formula, symmetry, case, method, remark, ΔE_sub [eV]
Pd₂In₃, P3̄m1, "antimony-on-indium substitution (11-fold site), on 1 of 18 sublattice sites", DFT (r2SCAN), -, 0.50
Cs₃RbCd₂Pb₂, Pm, "tin-on-lead substitution (site 2 of 2), on 1 of 8 sublattice sites", DFT (r2SCAN), -, -0.05
Ga₄Al₂P₃Sb₃, P3m1, "germanium-on-gallium substitution (site 2 of 4), on 1 of 12 sublattice sites", DFT (r2SCAN), doubtful, 1.19
Sc2InAl3N6, P-3m1, "Ge substituting for Al (site 2 of 2), 1 in 12", DFT (LDA), doubtful: it includes the strain energy of another functional's geometry, 3.58